DFT results

FI3Na4 [Pm-3m, no. 221]
functional: DFT-LDA
remark: doubtful: the cell and its end members may not have kept one structure
mixing energy relative to NaI and NaF in the Fm-3m structure: 214.0 meV/atom

Na2IF [P4/mmm]
functional: DFT (PBEsol)
remark: doubtful: the cell and its end members may not have kept one structure
mixing energy relative to NaI and NaF in the Fm-3m structure: 327.1 meV/atom